Computed values

h-BN, Pb_B defect, 1 of 24 replaced | DFT (LDA) | net μ_spin per cell 1 Bohr magnetons | largest on-site spin moment 0.095 Bohr magnetons
pyrite-type N2Si, B_N defect, 1 of 16 replaced | DFT-PBEsol | net μ_spin per cell 1.904 Bohr magnetons
As2S5 (C2/c), Sn substituting for As, 1 in 8 | rVV10 | net μ_spin per cell 1 Bohr magnetons | largest on-site spin moment 0.199 Bohr magnetons
Al7P5Sb2 (#8), Ru_Al defect (site 1 of 7), 1 of 21 replaced | DFT-HSE06 (remark: doubtful) | net μ_spin per cell 0.500 Bohr magnetons | largest on-site spin moment 0.045 Bohr magnetons